Simulation summary

| crystal | space group | functional | remark | result |
|---|---|---|---|---|
| orthorhombic CaS3 (calcium trisulfide) | Aea2 | PBEsol+D3(BJ) | - | harmonic mean of the directional hole effective masses 0.554 m_0 |
| monoclinic Rb2KInI4 | P2/m | DFT (r2SCAN) | doubtful | harmonic mean of the directional hole effective masses 1.596 m_0 |
| monoclinic BaSrTeBr2 | P2/m | r2SCAN+D3(BJ) | - | harmonic mean of the directional hole effective masses 0.877 m_0; Γ-point frequency of the computational cell's topmost phonon branch 148.0 cm-1; mixing energy relative to Sr2TeBr2 and Ba2TeBr2 in the R-3m structure 3.951 meV atom⁻¹ |
| AlPOSe3 | P1 | r2SCAN+D3(BJ) | doubtful | harmonic mean of the directional hole effective masses 1.134 m_0 |
| rhombohedral CsYTe2 | R3m | optB88-vdW | - | harmonic mean of the directional hole effective masses 0.453 m_0 |
| monoclinic Ba5SrSe2Te4 | C2/m | DFT (PBEsol) | - | harmonic mean of the directional hole effective masses 0.392 m_0; modulus of rigidity (Hill average) 19.71 GPa; VRH-averaged elastic modulus E 49.73 GPa; Γ-point frequency of the computational cell's topmost phonon branch 129.1 cm-1; mixing energy relative to Sr3SeTe2 and Ba3SeTe2 in the Immm structure 6.900 meV atom⁻¹; polycrystalline Poisson's ratio ν (Hill average) 0.261 |
| monoclinic Ag2Hf2NbPO10 | C2 | optB88-vdW | doubtful | harmonic mean of the directional hole effective masses 4.273 m_0 |
| Mg2GeSe4 | I-42m | r2SCAN+SOC | doubtful | harmonic mean of the directional hole effective masses 0.625 m_0 |
| tetragonal CsAuH3 | I4/mmm | r2SCAN+D3(BJ) | - | harmonic mean of the directional hole effective masses 0.585 m_0 |
| CsRbLi2Se2 | P4mm | DFT (PBEsol) | - | harmonic mean of the directional hole effective masses 0.872 m_0; modulus of rigidity (Hill average) 12.76 GPa; VRH-averaged elastic modulus E 31.86 GPa; second-order elastic constant C11 43.53 GPa; second-order elastic constant C12 10.02 GPa |
| monoclinic K2ThSnSe2S2 | P2/m | DFT (r2SCAN) | doubtful | harmonic mean of the directional hole effective masses 0.528 m_0 |
| Ba5SrS2Se4 | C2/m | DFT (r2SCAN) | - | harmonic mean of the directional hole effective masses 0.554 m_0; Γ-point frequency of the computational cell's topmost phonon branch 198.4 cm-1; mixing energy relative to Ba3SSe2 and Sr3SSe2 in the Immm structure 9.310 meV atom⁻¹ |
| trigonal Ti2SnO6 | P-31m | DFT (r2SCAN) | - | harmonic mean of the directional hole effective masses 1.366 m_0 |
| rhombohedral K2LaTlI6 | R3 | DFT (r2SCAN) | - | harmonic mean of the directional hole effective masses 1.799 m_0 |
| rhombohedral BaGa2B2O7 | R32 | PBEsol+D3(BJ) | doubtful | harmonic mean of the directional hole effective masses 7.569 m_0 |
| monoclinic La2Ga2Te3Se | Pm | DFT (PBEsol) | - | harmonic mean of the directional hole effective masses 0.249 m_0; modulus of rigidity (Hill average) 36.87 GPa; VRH-averaged elastic modulus E 91.23 GPa; Γ-point frequency of the computational cell's topmost phonon branch 191.7 cm-1; mixing energy relative to LaGaSe2 and LaGaTe2 in the Pmc21 structure -0.498 meV atom⁻¹; polycrystalline Poisson's ratio ν (Hill average) 0.237 |
| Sc3InYN5 | Imm2 | TASK | - | harmonic mean of the directional hole effective masses 0.475 m_0 |
| orthorhombic Sr3Zn2O5 | Immm | HISS | doubtful | harmonic mean of the directional hole effective masses 1.684 m_0 |
| orthorhombic InAl4N5 | Imm2 | DFT (r2SCAN) | doubtful | harmonic mean of the directional hole effective masses 1.104 m_0 |
| monoclinic Sn3Se2I2 | C2/m | r2SCAN+rVV10 | - | harmonic mean of the directional hole effective masses 0.249 m_0 |
| cubic caesium silver bismuth bromide | - | DFT-LDA | - | harmonic mean of the directional hole effective masses 0.366 m_0 |
| tetragonal Ga3Al4As7 | I-4m2 | DFT (PBEsol) | - | harmonic mean of the directional hole effective masses 0.167 m_0; modulus of rigidity (Hill average) 41.00 GPa; VRH-averaged elastic modulus E 103.2 GPa; second-order elastic constant C11 133.6 GPa; second-order elastic constant C12 27.26 GPa |
| KLi2VSe4 | I-42m | hybrid DFT (HSE06) | - | harmonic mean of the directional hole effective masses 1.190 m_0 |
| monoclinic Cu2GaBTe2Se2 | C2 | DFT (r2SCAN) | - | harmonic mean of the directional hole effective masses 0.266 m_0; Γ-point frequency of the computational cell's topmost phonon branch 527.6 cm-1; mixing energy relative to Cu2GaBSe4 and Cu2GaBTe4 in the I-4 structure 26.66 meV atom⁻¹ |